Ta2WCN2 (space group Pm), +1.2% uniaxial strain along [001] by optB88-vdW -> density of states within about 0.2 eV of the Fermi level 0.147 states/eV per atom